Calculated properties

Within r2SCAN, the Zn_Ga–V_O pair in indium gallium zinc oxide [P2/m] (cation-ordered structure, O site coordinated by 2 Ga + 2 Zn (mean distance 1.99 Å), total magnetic moment 1 μB for q = 0 and 0 μB for q = -1) (remark: one charge is never the lowest (negative U); one charge would lose its carrier to a band; such energies were too low in their lab check) is found to have a vertical photoionization energy (electron release from charge -1) of 0.97 eV and a vertical emission energy if radiative (hole capture at charge -1) of 0.82 eV.